r2SCAN meta-GGA run on Y2SrO4 (space group Cmcm) finished: energy of formation = -3.6 eV/atom
r2SCAN+D3(BJ) run on CdMgSTe (space group I2_12_12_1), chlorine incorporated on the sulfur sublattice (Cl_S), 1 in every 8 substituted finished: substitution energy = 0.9 eV
WC run on B-Ta2O5 (space group C2/c) (remark: doubtful: it includes the strain energy of another functional's geometry) finished: energy of formation = -2.9 eV/atom; vs observed: Ta2O5 (phase not stated): formation enthalpy = -486 kcal/mol (298 K)
PET-MAD-S 1.6 (machine-learned potential) run on In2Te (space group Cmcm), (010) surface, 6.5 Å film finished: surface energy = 0.3 J/m2
DFT-LDA run on MoNbC2 (space group P-62m) (remark: doubtful: it includes the strain energy of another functional's geometry) finished: energy of mixing from MoC and NbC in the P-6m2 structure = 16.32 meV/atom
r2SCAN meta-GGA run on Cd2MgCaBa2P2As2 (space group Cm) finished: mean distance from Ca to its 9 nearest neighbours = 3.145 Å, mean distance from Mg to its 9 nearest neighbours = 3.101 Å
r2SCAN meta-GGA run on Ni3CoZr4 (space group Pmm2), yttrium incorporated on the zirconium sublattice (Y_Zr) (next to 4 Co and 3 Ni), 1 in every 16 substituted finished: lattice constant a = 3.273 Å, lattice constant b = 4.080 Å, lattice constant c = 9.922 Å, mean distance from the doped site to its 7 nearest neighbours = 2.799 Å, change in volume per atom = 1.090 %
rVV10 run on PtS (space group P4_2/m), molybdenum incorporated on the platinum sublattice (Mo_Pt) (site 3 of 3), 1 in every 16 substituted finished: calculated widest gap near the Fermi level = 0.223 eV, calculated gap between filled and empty levels = 0.000 eV; vs observed: PtS (tetragonal, B17, P42/mmc): band gap = 0.64 eV (polycrystal, thermal gap, p-type)
r2SCAN+D3(BJ) run on Bi4Sb2SeTe8 (space group Cm), free-standing 2D crystal, 1 ML finished: calculated smallest direct gap = 1.152 eV
r2SCAN meta-GGA run on InCu4La (space group F-43m), barium incorporated on the lanthanum sublattice (Ba_La), 1 in every 4 substituted finished: lattice constant a = 7.403 Å, mean distance from the doped site to its 16 nearest neighbours = 3.158 Å, change in volume per atom = 1.609 %
r2SCAN meta-GGA run on SnCu2LaSb (space group P4/nmm) finished: density of states within about 0.2 eV of the Fermi level = 0.124 states/eV per atom
B3LYP run on NiAuBaF6 (space group C2) finished: net moment = 0.1 μB/atom
HSE06+D3 run on CaOCl (space group C2/m), free-standing 2D crystal, 2 monolayers finished: mean electron mass = 0.81 m_e
HSE06 hybrid DFT run on RhIr3 (space group C2/m) finished: density of states within about 0.4 eV of the Fermi level = 0.797 states/eV per atom
rVV10 run on Sn2Nb2S7Se (space group P3m1), neutral missing sulfur atom (v_S) (site 6 of 7), 36-atom simulation cell, with respect to the elemental phases finished: defect formation energy = 2.3 eV
DFT (PBEsol) run on HfCu2SSe2 (space group P-1), neutral missing selenium atom (v_Se) (4-fold site), 24-atom simulation cell, with respect to the elemental phases finished: defect formation energy = 3.0 eV
EV93 run on (001)-oriented Rh6IrFe2 surface (space group C2/m), 19.3 Å slab finished: work function = 4.3 eV
PET-OMat-S (machine-learned potential) run on Zr3Ni2Ge4 (space group C2/m) finished: shear modulus (Hill average) = 64.53 GPa, Young's modulus (Hill average) = 167.5 GPa, Poisson's ratio (Hill average) = 0.298, longitudinal speed of sound in a polycrystal = 5.457 km/s, transverse speed of sound in a polycrystal = 2.929 km/s, elastic Debye temperature = 380.8 K
r2SCAN meta-GGA run on (010)-oriented OsLi3O4 surface (space group C2/m), 4.3 Å slab (remark: not the ground state) finished: surface energy = 1.6 J/m2
r2SCAN meta-GGA run on Zn3CdS2Se2 (space group Cm), gold incorporated on the cadmium sublattice (Au_Cd), 1 in every 4 substituted finished: lattice constant a = 13.25 Å, lattice constant b = 3.960 Å, lattice constant c = 6.887 Å, mean distance from the doped site to its 4 nearest neighbours = 2.532 Å, change in volume per atom = -0.910 %
vdW-DF2 run on (110)-oriented GaIrFeTi surface (space group F-43m), 6.3 Å slab finished: net moment = 0.3 μB/atom
DFT (PBEsol) run on (101)-oriented SnGa6 surface (space group P4/nbm), 4.7 Å slab finished: mean distance to the nearest neighbour = 2.655 Å, distance between the film's outermost nuclei = 3.118 Å, shortest distance between two atoms = 2.560 Å
r2SCAN meta-GGA run on TiMg7H16 (space group Fm-3m) (remark: doubtful) finished: spin polarisation near the Fermi level = -10.36 %
DFT (PBEsol) run on Fe2Si (space group P-3m1), palladium incorporated on the iron sublattice (Pd_Fe) (next to 2 Fe and 6 Si), 1 in every 24 substituted finished: lattice constant a = 3.902 Å, lattice constant c = 4.818 Å, mean distance from the doped site to its 8 nearest neighbours = 2.512 Å, change in volume per atom = 1.857 %
r2SCAN meta-GGA run on hexagonal TaB2, tellurium incorporated on the boron sublattice (Te_B), 1 in every 16 substituted finished: density of states within about 0.4 eV of the Fermi level = 0.339 states/eV per atom
DFT (PBEsol) run on Cu2Ag (space group P-3m1) finished: calculated band gap = 0.0 eV
HSE06 hybrid DFT run on BeCu (space group Pm-3m), (110) surface, 20.7 Å film finished: work function = 5.1 eV
r2SCAN meta-GGA run on VPd2NiGe2 (space group P-4m2) (remark: doubtful: it includes the strain energy of another functional's geometry) finished: energy of formation = -0.3 eV/atom
HSE06+D3(BJ) run on tungstenite (WS2) (space group P6_3/mmc), zinc incorporated on the tungsten sublattice (Zn_W), 1 in every 8 substituted finished: calculated gap between filled and empty levels = 0.000 eV, largest spin moment on one atom = 0.345 μB
r2SCAN meta-GGA run on hexagonal perovskite NiBaO3, antimony incorporated on the nickel sublattice (Sb_Ni), 1 in every 12 substituted finished: calculated widest gap near the Fermi level = 1.356 eV, calculated gap between filled and empty levels = 0.000 eV
SOGGA11 run on Sn2RbBr5 (space group Fmmm), sodium incorporated on the rubidium sublattice (Na_Rb), 1 in every 4 substituted (remark: doubtful: it includes the strain energy of another functional's geometry) finished: substitution energy = 0.8 eV
PET-OMat-S (machine-learned potential) run on W2Nb5 (space group I4/mmm) finished: lowest optical phonon at the zone centre (negative if imaginary) = 49.97 cm⁻¹